First-principles data

When rocksalt CaSe (Fm-3m, #225) (at 2 GPa) is calculated with DFT (LDA), the direction-averaged hole mass m_h (harmonic mean) is 0.358 m_0.

We ran DFT-PBEsol on K7NaO4 (potassium sodium oxide) (P-43m, #215) and found that its direction-averaged hole mass m_h (harmonic mean) is 3.986 m_0 and its highest phonon frequency at q = 0 for the cell used in the calculation is 317.4 cm^-1.